Calculated properties

PET-OMat-S (machine-learned potential) predicts that Zr2CuGa3 [R-3m] has a lowest optical phonon frequency at Γ (imaginary shown as negative) of 85.59 cm-1. rMS-RPBEl predicts that tetragonal Ba3LaMg4 [P4/mmm] (remark: doubtful: it includes the strain energy of another functional's geometry) has a heat of formation of -0.05 eV atom⁻¹.